formula  symmetry  system  functional  remark  result
mercury niobium nitride Hg3Nb13N12  P-6m2  -  r²SCAN  -  net magnetization 0.00 μB per atom
TlInTeO6  P321  -  r2SCAN+rVV10  -  net magnetization 0.00 μB per atom
Cs3NaCu2Te2S  Cmcm  (100) face  r²SCAN  -  surface energy γ 0.18 J m⁻²
magnesium zirconium carbide Mg6Zr2C  P-3m1  -  r²SCAN  -  ΔEf -0.25 eV atom⁻¹
Ca10As2S7  P2_1/c  (12-1) face  r²SCAN  perhaps lowered by a distortion  surface energy γ 0.75 J m⁻²
Lu27In7ZrN35  R3  -  r²SCAN  -  crystallographic density Dx 11.06 g/cm³; energy relative to the most stable decomposition products 39 meV atom⁻¹; cohesive energy of the solid 6.02 eV atom⁻¹; DOS(EF) 0.06 per eV per atom
Lu2O2(O2)  C2/m  -  r²SCAN  -  net magnetization 0.00 μB per atom
MgWN2  P-6m2  -  HSE  -  computed band gap Eg 1.21 eV
TlAgMgCdSe4  P2221  -  HSE  -  computed band gap Eg 0.85 eV
Sr2MgTaO5F  Cm  -  r²SCAN  -  crystallographic density Dx 6.20 g/cm³; energy relative to the most stable decomposition products 53 meV atom⁻¹; cohesive energy of the solid 6.19 eV atom⁻¹
Al4SbSiTe3  P3m1  -  r2SCAN+D4  -  elastic shear modulus 17 GPa; modulus of elasticity in tension 43 GPa
Ca2PdAu  Amm2  -  r²SCAN  -  elastic shear modulus 23 GPa; modulus of elasticity in tension 61 GPa
CuGa4As3Te2  I-4m2  (100) surface  r2SCAN+rVV10  -  surface energy γ 0.73 J m⁻²
Sr8Ca8Y7Ru8AsO48  P1  -  r²SCAN  -  highest magnetic moment on any atom 1.60 Bohr magnetons; saturation magnetic polarisation Js 0.00 T; min(E_non-FM) − EFM -28.7 meV per magnetic atom
RbCdBrCl2  P4/mbm  -  r2SCAN+rVV10  -  hydrogenic donor ionization energy ED 75.99 meV; hydrogenic donor radius 10.5 Å; static permittivity εs in the screened Coulomb potential of a point charge 10.1
cesium rubidium cadmium chloride CsRbCd2Cl6  Pmn2_1  (010) face  r2SCAN+rVV10  -  surface energy γ 0.35 J m⁻²
cobalt vanadium germanide Co2VGe  Fm-3m  -  r²SCAN  -  ΔEf -0.24 eV atom⁻¹
Ge3I4Br2  P-3m1  -  r2SCAN+rVV10  -  net magnetization 0.00 μB per atom
AuAl  C2/m  (510) surface  r²SCAN  -  surface energy γ 1.00 J m⁻²
Lu16Zr15O52(BO3)F  Pm  -  r²SCAN  -  net magnetization 0.00 μB per atom
ZnTeO4  P2/c  -  GGA-PBEsol  -  net magnetization 0.00 μB per atom
Mg-Nb-Rh-Al compound Mg4NbRh4Al  Cmmm  (010) face, sites: 2  the study of adsorption in the RPA (on RPBE's orbitals and structures)  -  energy of on-top CO relative to the most favourable alternative site in the random-phase approximation 0.13 eV
Ca2MgCrN4  I-4  -  r2SCAN+rVV10  -  volume 13.3 Å³/atom
LiCo3O6  C2/m  -  r²SCAN  -  highest magnetic moment on any atom 0.75 Bohr magnetons; saturation magnetic polarisation Js 0.00 T; min(E_non-FM) − EFM -6 meV per magnetic atom